Calculated properties

At the r2SCAN meta-GGA level, NaPb2Br5 (I4/mcm, no. 140) shows an ε∞ of 4.80.

According to r2SCAN meta-GGA, NbVO5 (Cc) has an ε∞ of 4.76, a lowest zone-center optical phonon frequency of 67 cm-1, an ω_max(Γ) with LO–TO splitting of 1012 cm-1 and a mean polar phonon frequency of 213 cm-1.

According to r2SCAN meta-GGA, SbAsF6 (Pm, no. 6) has an ε∞ of 2.45, a lowest zone-center optical phonon frequency of 51 cm-1, an ω_max(Γ) with LO–TO splitting of 691 cm-1 and a mean polar phonon frequency of 131 cm-1.

At the r2SCAN meta-GGA level, PrLuO3 perovskite shows an ε∞ of 4.32, a lowest zone-center optical phonon frequency of 69 cm-1, an ω_max(Γ) with LO–TO splitting of 639 cm-1 and a mean polar phonon frequency of 143 cm-1.